First-principles data

rhombohedral LuCuO2 (space group R-3m, #166) by MACE-MPA-0 (machine-learned potential) → volume 14.7 Å³ per atom
orthorhombic Mg2Co2Ga (space group Immm, #71), on the lattice of Mg2Pd2Ga by TM → density of states within about 0.2 eV of the Fermi level 0.743 states/eV per atom, spin polarisation near the Fermi level -41.73 %, largest spin moment on one atom 0.980 μB
tetragonal SnSi4CGe4 (space group I-4m2, #119), +6.75% shear strain between [110] and [001] by DFT (r2SCAN) → density of states within about 0.2 eV of the Fermi level 0.138 states/eV per atom, energy relative to the unstrained cell 19.10 meV/atom, shear stress 4.539 GPa
rhombohedral Ta3Y2S6 (space group R32, #155), on the lattice of Ta3In2S6 by DFT-PBEsol → mean distance to the nearest neighbour 2.600 Å, mean distance from the Y site to its 9 nearest neighbours 3.116 Å